Computed values

cadmium metasilicate (Cm, monoclinic) by DFT (r2SCAN) → ρ_calc 5.253 g/cm³, mean nearest-neighbor separation 1.798 Å, cell length a 13.33 Å, lattice parameter b 2.786 Å, length of lattice vector c 6.722 Å, lattice angle β of the conventional cell 107.2 °; vs measured: CdSiO3 (monoclinic, P21/c): density 5.1 g/cm³ (298 K)
Cs2BaPbCl6 (P4/mmm, tetragonal) by DFT-PBE → ρ_calc 3.334 g/cm³, mean nearest-neighbor separation 3.136 Å, cell length a 5.899 Å, length of lattice vector c 11.78 Å, average Cl-site bond length (2 nearest neighbors) 2.948 Å